At the HSE06 + SOC level, mobile holes (h⁺) in Bi$_{3}$O$_{4}$Cl (space group C2/c, No. 15) shows a Seebeck coefficient at 300 K (doping 1e+18 per cm³) of 687 μV/K, a Seebeck coefficient at 300 K (doping 1e+19 per cm³) of 488 μV/K, a Seebeck coefficient at 300 K (doping 1e+20 per cm³) of 290 μV/K and a Seebeck coefficient at 300 K (doping 1e+21 per cm³) of 97 μV/K.